Formula & System & Functional & Remark & Result \\
\hline
fluorinated monoclinic HfO$_{2}$(001) with 7.6 × 10¹⁴ bridging F atoms/cm² & C atom (in C5HF6O2; bonded to 3 F and C; C-F 1.32 to 1.39 Å, C-C 1.55 Å) of reacted hexafluoroacetylacetone (enol) (split into C5HF6O2 (on Hf) and H (on O)), surface coverage 0.95 nm⁻² & r2SCAN ΔSCF on r2SCAN+rVV10 geometries & not checked against measurements; one of several forms of this termination; the surface is metastable, as it has a lower form; other products may be lower; less sure, as electrons probably drifted into a level that the hole pulls down & core-level C 1s binding-energy shift (relative to C bonded to 3 F and C in gaseous Hhfac, 1.34, 1.34, 1.34 and 1.52 Å from its heavy neighbours) -0.67 eV; final-state (screening) part of the C 1s shift (relative to C bonded to 3 F and C in gaseous Hhfac, 1.34, 1.34, 1.34 and 1.52 Å from its heavy neighbours) -1.27 eV \\
(101) surface of α-cristobalite SiO$_{2}$ with a single-silanol density of 4.9 nm⁻² & C atom (bonded to 3 H and C; one of 6 alike) of intact adsorbed Al(iBu)3, surface coverage 0.61 nm⁻² & HSE06 ΔSCF on r2SCAN+rVV10 geometries & not checked against measurements & core-level C 1s binding-energy shift (relative to C bonded to 3 H and C in gaseous Al(iBu)3, a mean over 6 such atoms) -0.69 eV \\
F-terminated amorphous Al$_{2}$O$_{3}$ (7.2 F nm⁻²) & C atom (bonded to H and 2 C) of intact adsorbed hexafluoroacetylacetone (enol), surface coverage 0.90 nm⁻² & PBEsol ΔSCF on r2SCAN+rVV10 geometries & not checked against measurements; one small patch, and a learned potential made the glass; the surface is metastable, as it has a lower form; less sure, as electrons probably drifted into a level that the hole pulls down & core-level C 1s binding-energy shift (relative to C bonded to H and 2 C in gaseous Hhfac) 0.04 eV \\